## gaseous Zr(NHtBu)(OMe)3⁺, doublet, cation of: (tert-butylamido)trimethoxozirconium
ωB97X-D3(BJ) results
zero-point vibrational energy (ZPVE): 7.167 eV

## gaseous ZrCl3(dmae)⁻, doublet, anion of: trichloro(2-dimethylaminoethoxo)zirconium
ωB97X-D3(BJ) results
zero-point vibrational energy (ZPVE): 4.059 eV